Computed values

Task: estimate the PBEsol+DMFT result for the point defect Sc_{Cu} in T′-lanthanum copper oxide in No. 139 (sublattice concentration 1/5).
Answer: maximum long-time d-shell magnetic moment in the paramagnetic phase 0.097 μB and instantaneous d-shell moment (maximum over sites) 0.620 μB

Task: estimate the PBEsol+DMFT result for CuRhF6 in No. 148.
Answer: maximum long-time d-shell magnetic moment in the paramagnetic phase 0.944 μB and instantaneous d-shell moment (maximum over sites) 1.334 μB